(001) surface of SnF4, reaction Sn(NH2)* + 3 F* → Sn vacancy + SnF3(NH2)(g) at a top Sn atom (originally bonded to 6 F), 1.65 nm² supercell by ωB97M-V//r2SCAN+rVV10 (remark: not checked against measurements) -> E_des(etch product) 4.54 eV
cubic CoSi2 (Fm-3m), free-standing (110) slab, 1.13 nm thick,, 6 atomic layers thick, top surface covered by an ordered chlorine overlayer at 5 atoms nm⁻², T = 300 K, current ∥ [001] by DFT-r2SCAN (remark: not checked against measurements) -> ballistic conductance per unit width at E − EF = -0.2 eV 5.15 G₀/nm, ballistic conductance per unit width at E − EF = -0.1 eV 5.16 G₀/nm, ballistic conductance per unit width at E − EF = +0.1 eV 4.93 G₀/nm, ballistic conductance per unit width at E − EF = +0.2 eV 5.57 G₀/nm
α-Al2O3 (R-3c), N–Si complex (N_O–Si_Al), lowest formation energy configuration for each q by DD-r2SCAN (remark: not checked against measurements) -> (+/0) CTL above the VBM 3.42 eV, pressure coefficient of the (+1/0) transition level relative to the valence band maximum -3 meV/GPa, shift per unit pressure of the (+1/0) trap depth measured from the conduction band edge, EC − ET 54 meV/GPa
a Si dangling bond (backed by three O) with added S near the interface of SiO2 on Si0.75Ge0.25(110) strained to Si, 4.3 Å into the amorphous SiO2 from interface 2 by DFT-HSE06 (remark: one site in one model; the site was built around H, so may be tight; a lower structure may be missing; not checked against measurements) -> passivation reaction energy (negative if exothermic) exchanging atoms with orthorhombic S8 (Fermi level at mid-gap of Si0.75Ge0.25) -0.57 eV, passivation reaction energy (negative if exothermic) from H2S, releasing H2 (Fermi level at mid-gap of Si0.75Ge0.25) -0.15 eV
beta-Si3N4 (P63/m), Cd on Si's site, charge 0, spin 1, about Cs symmetry, nucleus: N with 3 Si at 1.74 to 1.77 Å, 2.86 Å from the atom with the most spin, mean of 2 alike by DFT-HSE06 -> smallest-magnitude principal value of the ¹⁴N hyperfine tensor 0.25 MHz, ¹⁴N HFC principal value Aii (second largest in magnitude) 0.29 MHz, A(¹⁴N) principal value (largest in magnitude) 5.92 MHz, core-polarization contribution to the ¹⁴N isotropic hyperfine coupling constant -1.79 MHz
amorphous In-Ga-Zn-O (In:Ga:Zn = 3:1:1), O atom (bonded to 3 In and 1 Ga; 2.87 Å from the defect) at an O vacancy (charge 0; the missing O was bonded to 4 In; nearest metals In at 1.8 Å, In at 2.1 Å, In at 2.4 Å, In at 2.6 Å and In at 3.8 Å) by HSE06 on r2SCAN geometries (remark: such values missed their lab check; a learned potential made the glass) -> ¹⁷O NMR quadrupolar coupling parameter C_Q -2.90 MHz
the transition state of the gas-phase oxidative addition Ru(PhEt) + H2S → RuH(PhEt)(SH), singlet path; PhEt: ethylbenzene by ωB97X-D3(BJ) (remark: spin-contaminated) -> magnitude of the imaginary vibrational frequency 522 cm^-1, Σq_Hirshfeld (atoms of reactant 1) -0.07 e, absolute value of the total spin population summed over the first reactant's atoms 0.03
monoclinic HfO2 (P21/c), S–Zr complex (S_O–Zr_Hf), charge -1, spin 1/2, on the O site with 3 Hf at a mean 2.08 Å, about C1 symmetry, nucleus: Hf with 7 O at 2.05 to 2.27 Å, 3.16 Å from the atom with the most spin by PBEsol on HSE06 geometries -> site spin magnetisation (Voronoi-cell integration) 0.112 electrons
monoclinic ZrO2 (P21/c), N on O's site next to N on O's site, charge +1, spin 1/2, on the O site with 3 Zr at a mean 2.09 Å and the O site with 3 Zr at a mean 2.09 Å, about C1 symmetry by PBEsol on HSE06 geometries -> total net spin on nitrogen atoms 0.77 electrons, total net spin on oxygen atoms 0.11 electrons, total net spin on zirconium atoms 0.12 electrons
Cl-covered Si0.5Ge0.5(100) surface (2×1, 1 Cl on each dimer atom), etch step (*Ge)2SiCl2 + Cl2(g) → (*Ge)SiCl3 + *GeCl (Cl2 breaking the Si-Ge back bond; once the site has reacted with 1 Cl2), at the Si atom initially bonded to two Cl (2.03, 2.09 Å) and two Ge (2.37, 2.43 Å), 2.43 Å bond cleaved, 1.22 nm² surface cell by r2SCAN+rVV10 (remark: includes the strain of a crowded layer; one random arrangement of the alloy) -> Δμ⊥ per cell (initial surface → TS, outward positive) 0.00 e Å, TS Hirshfeld charge (reacting Ge atom) 0.01 e, TS Hirshfeld charge (reacting Si atom) 0.17 e, outward dipole moment of the cell with the products adsorbed, relative to the unreacted surface -0.11 e Å
isolated Pb adatom on single-layer WS2 by HSE06//r2SCAN+rVV10 (remark: the same calculation in r2SCAN+rVV10 missed its lab check on barriers) -> minimum activation energy for surface diffusion by hopping 0.280 eV
bare Ru(0001) surface, O atom (bonded to C and Si) of intact adsorbed Si(nPr)(OMe)3, areal coverage of 0.63 per square nanometer by r2SCAN+rVV10 -> O-C bond distance 1.43 Å, O-Si bond distance 1.63 Å, vertical position with respect to the top non-H surface atom prior to adsorption 4.6 Å